{"formula": "methylated amorphous SiO2 with 2.8 × 10¹⁴ Si-CH3/cm² and 1.4 × 10¹⁴ OH/cm² (SiOCH model)", "case": "1,2-ethanedithiol adsorbed, A = 1.45 nm² per cell", "xc": "optB88-vdW//r²SCAN+rVV10", "remark": "not checked against measurements; one patch of a glass that a learned potential made; the slab may have a lower form", "molecular adsorption energy (negative if bound) [eV]": -0.99}